{"formula": "Ba2GeSe4", "sg": "P21/m", "xc": "r2SCAN", "dimensionless Fröhlich hole–LO-phonon coupling strength": 3.0, "Fröhlich α for electrons": 2.4}